Computed values

Heusler SnMnNi2 (space group Fm-3m); r2SCAN; crystallographic density Dx: 8.85 g/cm3; energy above the lowest-energy combination of other phases: 14 meV/atom; cohesive energy: 4.16 eV atom⁻¹; density of states at the Fermi energy: 0.50 per eV per atom
NaSnF5 (space group C2/c); r2SCAN; crystallographic density Dx: 3.62 g/cm3; energy above the lowest-energy combination of other phases: 1 meV/atom; cohesive energy: 4.04 eV atom⁻¹
ZrSrP2 (space group R-3m); r2SCAN; crystallographic density Dx: 4.32 g/cm3; energy above the lowest-energy combination of other phases: -28 meV/atom; cohesive energy: 5.00 eV atom⁻¹; density of states at the Fermi energy: 0.10 per eV per atom
Zr3LiTe6 (space group P-31m); optB86b-vdW; crystallographic density Dx: 6.19 g/cm3; energy above the lowest-energy combination of other phases: -1 meV/atom; density of states at the Fermi energy: 0.39 per eV per atom
Ti2Zr (space group P6/mmm); LDA; crystallographic density Dx: 5.75 g/cm3; energy above the lowest-energy combination of other phases: 46 meV/atom; density of states at the Fermi energy: 1.11 per eV per atom
IrErP (space group I4_1md); r2SCAN; crystallographic density Dx: 11.87 g/cm3; energy above the lowest-energy combination of other phases: 7 meV/atom; density of states at the Fermi energy: 0.41 per eV per atom
BiAs (space group R3m); r2SCAN+rVV10; crystallographic density Dx: 8.46 g/cm3; energy above the lowest-energy combination of other phases: -46 meV/atom; cohesive energy: 2.85 eV atom⁻¹; density of states at the Fermi energy: 0.02 per eV per atom
Sn2CdAs2 (space group I4_1/amd); r2SCAN+rVV10; crystallographic density Dx: 5.61 g/cm3; energy above the lowest-energy combination of other phases: 58 meV/atom; cohesive energy: 2.96 eV atom⁻¹; density of states at the Fermi energy: 0.21 per eV per atom
La2Pt3Si (space group Pmc21); r2SCAN; crystallographic density Dx: 11.56 g/cm3; energy above the lowest-energy combination of other phases: 68 meV/atom; cohesive energy: 6.11 eV atom⁻¹; density of states at the Fermi energy: 0.45 per eV per atom
stillwellite-type BaBAsO5; r2SCAN; crystallographic density Dx: 4.57 g/cm3; energy above the lowest-energy combination of other phases: -22 meV/atom; cohesive energy: 5.56 eV atom⁻¹
Ca3SO6 (space group R-3); r2SCAN; crystallographic density Dx: 3.68 g/cm3; energy above the lowest-energy combination of other phases: 306 meV/atom; cohesive energy: 5.04 eV atom⁻¹
AgZn15Sn16Sb32 (space group P-4); PBEsol; crystallographic density Dx: 5.75 g/cm3; energy above the lowest-energy combination of other phases: 14 meV/atom; density of states at the Fermi energy: 0.13 per eV per atom